{"compound": "ZB InP", "system": "Ag_{In} defect, net magnetization 1 μB (q = -1), 0 μB (q = -2)", "method": "DD-r2SCAN", "E(-/2-) - E_VBM [eV]": 0.70, "E_CBM - E(-/2-) [eV]": 0.77}
{"compound": "amorphous mixed oxide of indium, gallium and zinc in the atomic proportions 2:3:1", "system": "O atom (bonded to 2 Ga and 1 Zn; 3.28 Å from the defect) at an O vacancy (charge 0; the missing O was bonded to 2 In and 1 Ga; nearest metals Ga at 1.5 Å, In at 1.7 Å, In at 2.5 Å, Ga at 2.8 Å and Zn at 3.1 Å)", "method": "HSE06 on r2SCAN geometries", "remark": "such values missed their lab check; a learned potential made the glass", "C_Q(¹⁷O) [MHz]": 5.86}
{"compound": "pristine GaN (10-10) facet", "system": "surface Ga atom (bonded to H and 3 N; 0.1 Å below the adsorbate-free surface's top heavy atom) beside reacted B2H6 (rearranged), coverage = 1.01/nm2", "method": "PBEsol ΔSCF on r2SCAN+rVV10 geometries", "remark": "its lab check passed, but had no case like this; other products may be lower", "binding energy offset of the gallium 2p3/2 photoemission peak from the substrate's own peak [eV]": 0.86}
{"compound": "elementary step cyclo[CCH2CH2CHCCHCH2CH]* + O* -> cyclo[CCHCH2CHCCHCH2CH]* + OH* on the Pt(111) surface", "method": "optB88-vdW//rev-vdW-DF2", "remark": "the same calculation in rev-vdW-DF2 missed its lab check", "activation barrier with respect to the separately adsorbed reactants [eV]": 1.44}
{"compound": "amorphous mixed oxide of indium, gallium and zinc in the atomic proportions 2:2:1", "system": "mean spectrum of 8 random O atoms, pristine, quenched model 7, 1 eV broadening, energies calibrated against the measured ZnO peak", "method": "r2SCAN with a full core hole", "remark": "not checked against measurements; a learned potential made the glass", "O K-edge XANES peak height (absolute cross section, peak 1 of 2) [Mb]": 1.05, "O K-edge XAS peak cross-section (peak 2 of 2) [Mb]": 0.81}
{"compound": "Mo3Al", "space_group": "Pm-3n, no. 223", "system": "migration of the carbon interstitial, highest-energy TS for 3D migration, C coordination: 3 Mo + 2 Al", "method": "DFT (r2SCAN)", "remark": "rough, from a coarse k-mesh", "V_rel [Å^3]": 9.4}
{"compound": "V_O + H near the interface of m-HfO2(001) on amorphous SiO2", "system": "5.9 Å inside the m-HfO2 layer, measured from interface 1", "method": "hybrid DFT (HSE06)", "remark": "one site in one model; this method missed its lab check", "isotropic Hf-177 hyperfine coupling constant of the atom with the largest spin density, charge state 0 [MHz]": -52.8}
{"compound": "isolated neutral Os–Ir atom pair", "system": "vs. Ecm, classical scattering on the repulsive part of V(r), lowest state found", "method": "scalar-relativistic LDA", "remark": "not checked against measurements", "transport cross section at 100 eV [Å²]": 5.12, "transport cross section at 300 eV [Å²]": 3.59, "transport cross section at 1000 eV [Å²]": 2.20, "transport cross section at 3000 eV [Å²]": 1.30}
{"compound": "gaseous PCl4", "system": "name: phosphorus tetrachloride", "method": "G0W0@ωB97X-D3(BJ)//ωB97X-D3(BJ)", "remark": "not checked against measurements", "binding energy of occupied level 13, counted from the highest, with levels of like energy grouped [eV]": 25.4, "binding energy of occupied level 14, counted from the highest, with levels of like energy grouped [eV]": 26.4, "binding energy of occupied level 15, counted from the highest, with levels of like energy grouped [eV]": 28.1}
{"compound": "zinc-blende GaP", "space_group": "F-43m", "system": "S on P's site, charge +1, atom: P with 4 Ga at 2.34 to 2.38 Å, 3.9 Å from the defect", "method": "HSE06 ΔSCF on r2SCAN geometries", "remark": "such values missed their lab check, which had only other elements; one k-point can split like atoms by about 0.3 eV", "EB(P 2p) − EB(P 2p, perfect crystal) [eV]": 0.34}
{"compound": "substitutional Zn on the Pd site in amorphous Pd80Si20", "system": "site average", "method": "PBEsol on r2SCAN geometries", "remark": "not checked against measurements; a learned potential made the glass; only 2 sites gave a value; sites were chosen for an easy hop of the host's atom", "impurity–vacancy binding energy with a neighboring V_Pd (positive values mean attraction) [eV]": -0.02}
{"compound": "bare, unpassivated (0001) surface of the α polymorph of Al2O3", "system": "surface Al atom (bonded to 3 O, and to C of the adsorbate; 0.5 Å above the adsorbate-free surface's top heavy atom) beside intact adsorbed C2H2, coverage = 0.73/nm2", "method": "HSE06 ΔSCF on r2SCAN+rVV10 geometries", "remark": "its calibration, in a metal, may not carry over", "binding energy Eb of the aluminum 2p3/2 level with respect to the vacuum level of the surface without adsorbates (calibrated to one measured line) [eV]": 78.07}
{"compound": "amorphous mixed oxide of indium, gallium and zinc in the atomic proportions 1:1:2", "system": "Ga atom (with a share of the trapped electrons; neighbours O at 1.87, 1.89 and 1.94 Å; nearest metal Zn at 2.34 Å; 2.52 Å from the defect) at interstitial H (charge -1; as a hydroxyl; nearest metals Ga at 2.3 Å, Zn at 2.5 Å, Ga at 2.5 Å, Ga at 2.8 Å and Zn at 3.0 Å)", "method": "DFT (r2SCAN)", "remark": "a learned potential made the glass; metals trap two of the electrons, and in HSE06 such forms are almost never as stable as charge +1; includes a lasting rearrangement of the glass", "defect-induced increase in the s-electron population of the atom's sphere": 0.10}
{"compound": "pristine Al(111) slab", "system": "band of the Al-F stretch of F bonded to Al and Mo (the lower in wavenumber of 2 such; 3 modes per cell) at the reacting site after the step MoF6 → MoF5* + F*, computational cell 1.1 nm² in area", "method": "r2SCAN+rVV10", "remark": "such values missed their lab check in r2SCAN+rVV10; the product may have lower forms", "harmonic vibrational frequency of the band's lowest mode [1/cm]": 495, "position of the band's highest-lying mode in the harmonic approximation [1/cm]": 512}
{"compound": "KTaO3 crystallized in a perovskite lattice", "system": "(111) film, -2% epitaxial strain, R-3m structure", "method": "r2SCAN+rVV10", "remark": "not checked against measurements", "ECoN(Ta)": 6, "Δr_max(Ta) from the ideal site [Å]": 0.00, "Δr_max(O) from the ideal site [Å]": 0.00}
{"compound": "Rh4 cluster adsorbed on the clean (-111) surface of monoclinic ZrO2", "system": "energetically preferred flat adsorption geometry", "method": "r2SCAN+rVV10", "closest Rh···Rh contact within the cluster [Å]": 2.34, "shortest bond length to surface O [Å]": 2.11, "Σq_Bader over the cluster atoms [e]": 0.19, "ms of the cluster (Hirshfeld, net) [μ_B]": 3.8, "adhesion energy of the cluster to the support, without cluster relaxation energy (positive = attractive) [eV]": 5.56}